First-principles data

According to HSE06 hybrid DFT, interstitial O atom in the vicinity of the a-Al$_{2}$O$_{3}$/a-In$_{3}$GaZn$_{2}$O$_{8}$ interface (depth 6.2 Å in a-In$_{3}$GaZn$_{2}$O$_{8}$ from interface 2, q = +2: 1 In and 2 O neighbours, q = -2: 2 In and 1 Zn neighbours) (remark: one site in one model; this method missed its lab check) has a one third of the trace of the 17O hyperfine tensor A, atom with the most spin, charge state +1 of -55.5 MHz.
According to HSE06 hybrid DFT, a Si vacancy near the Si$_{3}$N$_{4}$/Si(111) interface (site with 4 bonded Si neighbours, 1.7 Å into Si from interface 1) (remark: one site in one model; one charge is only metastable; the defect moves or rebonds away from this site; this method missed its lab check; includes rebonding) has a mass-weighted displacement ΔQ between charge states +2 and 0 of 5.2 amu^½ Å.
At the RPBE on r2SCAN geometries level, Ta on Ru's site in RuSi (space group Pm-3m) (remark: not checked against measurements) shows a solution energy of Ta relative to bulk Ta and bulk Ru of 1.77 eV.
At the r2SCAN meta-GGA level, N replacing O in theta-Al$_{2}$O$_{3}$ (O site in a shell of 4 Al, mean radius 1.93 Å, charge states 0 and -1 with net moments of 1 μB and 0 μB respectively, the 0 state being metastable) (remark: from an extrapolated curve; such barriers missed their lab check, and real ones can be far lower) shows a nonradiative electron capture barrier in the Marcus approximation, charge state 0 before capture of 1.59 eV, a classical hole-capture energy barrier from the crossing of the configuration-coordinate curves, initial charge -1 of 0.00 eV and an E$_{b}$ (Marcus), hole capture, q = -1 of 0.01 eV.
According to r2SCAN meta-GGA, Si replacing In next to a H interstitial defect in CuAu-I ordered In$_{0.5}$Ga$_{0.5}$As (In and Ga in alternate (001) planes (the real alloy is mostly random), charge 0, Cs symmetry, atom: the defect's H, with 1 Si as neighbours) has a maximum eigenvalue of the atom's 3×3 on-site Hessian block (all other atoms frozen) of 13.5 eV/Å², a middle eigenvalue of the on-site force-constant matrix with all other atoms held fixed of 2.92 eV/Å², a lowest eigenvalue of the single-atom Hessian (all other atoms frozen) of 2.44 eV/Å² and a decrease in harmonic zero-point energy on replacing hydrogen with deuterium of 65 meV.
According to LAK on r2SCAN geometries, an O atom (neighbours Ga at 1.81 Å (which has 4 O), Zn at 1.87 Å (4 O), Zn at 1.91 Å (4 O); 3.98 Å from the defect) at an O vacancy holding one H (charge +1; as H on metal; the missing O was bonded to 4 Zn; nearest metals Zn at 1.6 Å, Zn at 2.0 Å, Zn at 2.1 Å, Zn at 2.9 Å and Zn at 3.5 Å) in a-Ga-Zn-O (cation ratio Ga:Zn = 1:5) (remark: such values missed their lab check; a learned potential made the glass) has an electric quadrupole coupling constant C_Q of the O-17 nucleus of 3.60 MHz and an asymmetry η$_{Q}$ of the quadrupole coupling tensor of 0.32.
At the r2SCAN with HSE06 band edges level, a Mo interstitial defect in rhombohedral TiBaO$_{3}$ (at the chemical-potential limit giving the lowest formation energy, Δμ(Mo) = 0 eV (elemental reference)) (remark: a lower state may be missing; the guest may have taken a host atom's site; not checked against measurements) shows a defect formation energy at the valence band maximum (q = +3) of -2.33 eV.
According to r2SCAN meta-GGA, an O atom (bonded to 3 In and 1 Zn; 3.35 Å from the defect) at an O vacancy (charge 0; the missing O was bonded to 1 In and 2 Ga; nearest metals Ga at 1.5 Å, In at 1.9 Å, Ga at 2.2 Å, Ga at 3.4 Å and Ga at 3.5 Å) in a-InGaZnO (In:Ga:Zn = 3:2:1) (remark: such values missed their lab check; a learned potential made the glass) has an electric quadrupole coupling constant C_Q of the O-17 nucleus of -2.20 MHz and an asymmetry η$_{Q}$ of the quadrupole coupling tensor of 0.31.
According to PBEsol ΔSCF on r2SCAN+rVV10 geometries, a Cl atom (bonded to Si of the surface) of the adsorbed product of the step SiCl3* → SiCl2* + Cl* (earlier: Si2Cl6 dissociates at its bond to SiCl3; SiCl3 = trichlorosilyl) on p(2×2) asymmetric-dimer reconstruction of clean Si(100) (adsorbate coverage of 0.85 per nm²) (remark: not checked against measurements; the product may have lower forms) has a Cl 2p3/2 binding energy shift relative to Cl bonded to Si in gas-phase Si$_{2}$Cl$_{6}$ of -2.51 eV.
According to LAK with a full core hole on r2SCAN geometries, an O atom (neighbours Ga at 1.82 Å (which has 4 O), Ga at 2.01 Å (5 O), In at 2.16 Å (6 O), In at 2.20 Å (7 O)) in a-In-Ga-O (cation ratio In:Ga = 1:1) (quenched sample no. 8, free of defects, convolved with a 1 eV broadening function, energies calibrated on the observed peak of ZnO) (remark: not checked against measurements; a learned potential made the glass) has a cross section at the 1st of 2 maxima in the O K-edge NEXAFS spectrum of 1.43 Mb and a cross section at the 2nd of 2 maxima in the O K-edge NEXAFS of 0.73 Mb.
According to LAK on r2SCAN geometries, SrTiO$_{3}$ in the cubic Pm-3m structure with 12.5% of the Ti atoms replaced by Ce (2.1×10²¹ cm⁻³) (neutral dopants on a regular lattice, r2SCAN cell of the dopant-free crystal, SOC off) (remark: not checked against measurements; forms that distort the whole host were lower) has a doping-induced energy shift of the bottom level of the split CB edge manifold of 0.069 eV, a Bloch spectral weight of the lowest-lying level of the split CB edge of 64 %, a doping-induced shift of the second-lowest level of the split conduction band edge of 0.716 eV and a spectral weight of the second-lowest level of the split conduction band edge of 31 %.
At the DD-PBE0 on HSE06 geometries level, Si replacing Hf next to W replacing Hf in monoclinic HfO$_{2}$ (charge +1, spin 1/2, about C1 symmetry, nucleus: Hf with 7 O at 2.06 to 2.28 Å, 3.43 Å from the atom with the most spin) (remark: hardly checked against measurements for such a metal; the isotropic part lacks core polarization) shows an A$_{iso}$(¹⁷⁷Hf) of 25.6 MHz and a dipolar ¹⁷⁷Hf hyperfine coupling constant T (A∥ = a$_{iso}$ + 2T) of 0.68 MHz.
According to PBEsol on HSE06 geometries, N on O's site next to N on O's site in Si2N2O (space group Cmc21) (charge +1, spin 1/2, about Cs symmetry, nucleus: Si with 4 N at 1.69 to 1.84 Å, 2.7 Å from the atom with the most spin, mean of 2 alike) (remark: the isotropic part lacks core polarization) has an isotropic ²⁹Si hyperfine parameter A$_{iso}$ of 9.92 MHz and an anisotropic part b of the silicon-29 hyperfine interaction (where A∥ = a + 2b) of -0.96 MHz.
According to one-shot HSE06 on r2SCAN+rVV10 orbitals and geometries, a free-standing (110) film of 6 cation layers cut from tetragonal (P42/nmc) Hf0.5Zr0.5O2 (indexed on a 3.6 × 3.6 × 5.2 Å cell, Hf and Zr in alternate planes, with 2 × (O added as a peroxide) on each face per 26 Å² cell) (remark: not checked against measurements; the bare film is only metastable; it may have no barrier to the lower form; only metastable) has a peroxide formation energy per added O, referenced to the clean slab and O$_{2}$ (negative = exothermic) of 0.163 eV and a ΔIP vs. bare film (bulk VBM reference, mean of both surfaces) of 0.31 eV.
According to ωB97X-D3(BJ), the reactant complex (RC) of the oxidative addition Ru(CO)$_{3}$(g) + HF(g) → RuHF(CO)$_{3}$(g) (S = 0) has a F-H internuclear distance for the bond broken in going from reactants to products of 0.94 Å, a F-H Mayer bond order (bond broken by the reaction) of 0.92, a ruthenium–fluorine distance for the bond that the reaction forms of 2.31 Å, a Mayer bond order of the Ru–F bond formed in the reaction of 0.15, a ruthenium–hydrogen distance for the bond that the reaction forms of 2.71 Å and a Mayer bond order of the Ru–H bond formed in the reaction of 0.00.
At the HSE06 hybrid DFT level, P on Si's site next to interstitial H in ZrSiO4 (space group I41/amd) (charge -1, spin 1/2, about C1 symmetry, nucleus: O with 1 P at 1.58 Å and 2 Zr at 2.25 to 2.36 Å, 2.36 Å from the atom with the most spin) (remark: this charge is never the stable one) shows an a$_{iso}$(¹⁷O) of 4.39 MHz, a ¹⁷O dipolar hyperfine coupling T (A∥ = a$_{iso}$ + 2T) of -1.42 MHz, an oxygen-17 quadrupole coupling constant (QCC) of -6.06 MHz, an asymmetry of the EFG tensor of 0.42, a Voronoi spin population of the atom of 0.036 electrons and a s-orbital spin population in the atom's PAW sphere of -0.001 electrons.
At the r2SCAN+rVV10 level, the reaction O-ZnMe* + H2O → O-Zn(OH)* + CH4 (co-reactant's ligand exchange; following O-H* + ZnMe2 → O-ZnMe* + CH4; the grafted Zn is bonded to one O and two OH of the surface) on β-phase Ga$_{2}$O$_{3}$(010) surface after hydroxylation, with areal densities of 5.8 nm⁻² for terminal OH and 5.8 nm⁻² for bridging OH (1.37 nm² slab cell) shows a change in activation energy on including ZPE, with the adsorbed state as the initial state of -0.14 eV, a ΔZPE of the transition state relative to the separated reactants of 0.00 eV, a ΔE$_{ZPE}$ of adsorption, prior to reaction of 0.14 eV and a ZPE(separated products) − ZPE(separated reactants) of 0.05 eV.
According to ωB97M-V/SMD//B3LYP-D4, the transition state in the aqueous cleavage of Sc-O in the ScF$_{2}$(H$_{2}$O)-OSc(OH)$_{2}$(H$_{2}$O) model cluster of Sc$_{2}$O$_{3}$ by the OH⁻ ion (3 further explicit waters, etchant at 1 mol/L, hydrolysis; at this point: Sc-O breaks and H transfer) has a WBI(Sc–O_leaving) of 0.13, an intrinsic atomic orbital partial charge on the central scandium atom of 1.42 e and an intrinsic atomic orbital (IAO) charge of the departing oxygen of -0.71 e.
At the RPBE//rev-vdW-DF2 level, (CH3)2NNH2/Ru(0001) precovered with hfac at a density of 1.3 nm⁻² (1.59 nm² cell, hfac: hexafluoroacetylacetonate) (remark: the same calculation in rev-vdW-DF2 missed its lab check on clean surfaces; the clean surface's cell may differ in width) shows a change in adsorption energy relative to the clean surface (positive = weaker binding) of -0.45 eV.
At the r2SCAN+rVV10 on rescaled r2SCAN geometries level, C migration by the interstitial mechanism in Re (space group P63/mmc) (remark: the same calculation in r2SCAN missed its lab check on diffusivities) shows an activation energy for migration in the (001) plane neglecting zero-point energy of 2.52 eV and an energy barrier to diffusion parallel to the (001) plane with zero-point vibrational energy from r2SCAN of 2.47 eV.
At the r2SCAN meta-GGA level, diffusion of the pair of substitutional Ta and a vacancy on Al sites along the (211) twin boundary in θ-CuAl2 (remark: not checked against measurements; a lower path may exist) shows a migration barrier E$_{m}$, [01-1] direction of 1.44 eV, a migration energy in the plane, orthogonal to [01-1] of 1.44 eV, a minimum migration barrier over directions, relative to the bulk value of -0.22 eV and a migration barrier in the easiest direction minus the bulk's, plus the segregation energy of -0.57 eV.
At the ωB97M-V//r2SCAN+rVV10 level, the ligand transfer Cl* + SiI(CH3)3 → I* + SiCl(CH3)3, which hands I to a top Mg atom (originally bonded to 5 Cl) on MgCl2(10-14) (1.56 nm² cell) (remark: not checked against measurements) shows a reactant adsorption energy before reaction (negative means binding) of -0.71 eV, an overall reaction energy, separated reactants to separated products of -0.05 eV and a reaction energy from the separated reactants to the adsorbed products, before desorption of -0.13 eV.
According to r2SCAN on PBEsol geometries, randomly distributed Cr_Ti substitutional defects in TiSi$_{2}$ (space group Fddd) (defect concentration 36% on the Ti sublattice, 11.9 per 100 sites overall, FM starting configuration) (remark: this functional tends to overestimate metals' moments) has an average magnitude of the atomic magnetic moments of 0.10 Bohr magnetons and a maximum absolute atomic magnetic moment of 1.36 Bohr magnetons.
According to ωB97M-V//r2SCAN+rVV10, the etch step H2O2(g) → H2O (near the surface, with no covalent bond to it) + O (on a further C and a further H), with the surface's C-H parted (the first reaction of H2O2 near the C-C back bond of (*C)2(*CH)CH) on dimerized diamond(100)-(2×1) surface with a full monolayer of H, one per dimer atom (lateral cell area of 1.01 nm²) (remark: not checked against measurements) has a reactant adsorption energy before reaction (negative means binding) of -0.22 eV and an energy of the product relative to the separated reactants of -3.20 eV.